DFT results

formula & space group & theory & rigidity modulus [GPa] & E-modulus [GPa] & negative ratio of transverse to axial strain & density ρ [g/cc] & bulk modulus B [GPa] & elastic anisotropy (universal index) & experimental value \\
\hline
NbFeAl & Imma, orthorhombic & DFT (r2SCAN) & 108 & 265 & 0.23 & 6.69 & 162 & 0.09 & - \\
TaPd8Au2 & C2/m, monoclinic & DFT (r2SCAN) & 65.4 & 176 & 0.34 & 13.9 & 186 & 0.64 & - \\
Zr8Pd3Zn & P4/mmm, tetragonal & DFT (r2SCAN) & 50.4 & 133 & 0.32 & 7.68 & 121 & 0.76 & - \\
LuIrSi & Pnma, orthorhombic & DFT (r2SCAN) & 92.5 & 235 & 0.27 & 12.9 & 168 & 0.31 & - \\
Sc4CoNi2Cu & R-3m, rhombohedral & DFT (r2SCAN) & 54.3 & 139 & 0.28 & 5.47 & 104 & 0.00 & - \\
C8H8O4F2 & P-1, triclinic & r²SCAN+rVV10 & 8.7 & 22.3 & 0.28 & 1.74 & 15.7 & 4.9 & - \\
TiCrGeC & P-3m1, trigonal & DFT (r2SCAN) & 102 & 251 & 0.24 & 6.03 & 159 & 0.04 & - \\
V4OF11 & P1, triclinic & r²SCAN+U & 40.4 & 84.4 & 0.04 & 3.58 & 25.3 & 3.6 & - \\
BaZnAlSi2 & I-4m2, tetragonal & DFT (r2SCAN) & 29.6 & 77.0 & 0.30 & 4.54 & 64.6 & 3.6 & - \\
Ga8O5(BO4)(BO3)3 & Cm, monoclinic & DFT (r2SCAN) & 70.5 & 182 & 0.29 & 4.35 & 139 & 0.48 & - \\
MgTa2(P2O7)3 & P21/c, monoclinic & DFT (r2SCAN) & 48.6 & 102 & 0.05 & 3.76 & 33.9 & 0.83 & - \\
La(CO3)F & P-62m, hexagonal & DFT (r2SCAN) & 44.2 & 117 & 0.33 & 4.84 & 112 & 0.85 & La(CO3)F (bastnäsite): bulk modulus = 105 GPa (single crystal, 298 K, third-order Birch-Murnaghan fit to 11.3 GPa, single-crystal X-ray diffraction) \\
C34H26Co2N8O10 & P-1, triclinic & r²SCAN+rVV10 & 8.7 & 23.2 & 0.34 & 1.65 & 12.3 & 9.0 & - \\
Pt8As & I4/mmm, tetragonal & DFT (r2SCAN) & 49.3 & 139 & 0.41 & 19.6 & 247 & 0.85 & - \\
Y2Ni4AlSi3 & P-4m2 & DFT (r2SCAN) & 70.6 & 182 & 0.29 & 5.81 & 144 & 0.31 & - \\
TaNiSi & Pnma, orthorhombic & DFT (r2SCAN) & 108 & 282 & 0.30 & 11.2 & 238 & 0.28 & - \\